When cleavage on the (11-20) plane of Zn in P63/mmc (cut between atomic planes 1.30 Å apart) is calculated with r2SCAN+rVV10 on r2SCAN geometries (remark: not checked against measurements), the unrelaxed work of separation (both surfaces combined) is 3.08 J m-2 and the peak cohesive stress in unrelaxed cleavage, approximated by the stress at r2SCAN's peak-stress opening is 17.8 GPa.